| Crystal | Symmetry | Case | Theory | Substitution energy E_sub [eV] |
|---|---|---|---|---|
| Cu2ZnSnSe4 | I-42m | Hg substituting for Cu, 1 in 8 | MACE-MPA-0 (machine-learned potential) | 0.5 |
| As1 P1 Si1 Zn1 | Cc, monoclinic | Si-site Ga (GaSi), sublattice concentration 1/8 | DFT-PBEsol | 0.4 |